Computed values

Formula, Space group, Theory, Formation energy [eV per atom]
Hg3AsSe4I, P63mc, r2SCAN+D4, -0.13
trigonal Li3Ga2I6, "P-31m, trigonal", r2SCAN+rVV10, -0.92
cubic LaIr2, "Fd-3m, cubic", DFT (r2SCAN), -0.78
rhombohedral FeAlBr6, "R3, rhombohedral", DFT (r2SCAN), -0.97
tetragonal LaNiP, "I41md, tetragonal", DFT-PBE, -1.19
monoclinic MgBrCl, "P2/m, monoclinic", HSE06+D3, -1.90
cubic BaFeCuH6, "F-43m, cubic", DFT (r2SCAN), 0.01
tetragonal CdMoTeO6, "P-421m, tetragonal", r2SCAN+rVV10, -1.68
LaMgSi, P4/nmm, DFT (r2SCAN), -0.58
hexagonal Ho2Tl, "P63/mmc, hexagonal", DFT-PBE, -0.26
rhombohedral Bi2Sb2Te3, "R-3m, rhombohedral", r2SCAN+D4, -0.18
Hf2CuAuGa2, P-4m2, DFT-PBE, -0.38
Li3NbS4, I-43m, HSEsol, -1.31
triclinic CaMn2OsO6, "P1, triclinic", DFT (r2SCAN), -1.99
NiMnS2, Cm, hybrid DFT (HSE06), -0.89
orthorhombic CaCo3Si2, "Imma, orthorhombic", DFT (r2SCAN), -0.40
trigonal BaY3H6, "P-3m1, trigonal", DFT (r2SCAN), -0.65
Ni4PdPt, P4/mmm, DFT (r2SCAN), -0.01
tetragonal YBeSi, "I41md, tetragonal", DFT (r2SCAN), -0.69
HoPdSb, P63mc, DFT-PBE, -1.06
cubic Cs3TaS4, "I-43m, cubic", r2SCAN+rVV10, -1.48
tetragonal InAlSiSe4, "I-4, tetragonal", DFT (r2SCAN), -0.68
rhombohedral Ti2V3Cu, "R-3m, rhombohedral", DFT-PBEsol, 0.00
PtRh2O4, C2/m, DFT (r2SCAN), -0.71